- ZnCd4S4Se (P1), uniaxially strained by -1% along [010]: sX-LDA calculated lowest direct bandgap 1.735 eV
- CsAs4N3O6 (P6/mmm), +5.4% [1-100]/[11-20] shear strain: WC calculated lowest direct bandgap 2.917 eV
- C10H10Ru (Pnma), +1.5% shear strain between [100] and [001]: TASK calculated lowest direct bandgap 4.246 eV
- SnSiO4 (Cc), +4.5% shear strain between [001] and [010]: HSE03 calculated lowest direct bandgap 4.776 eV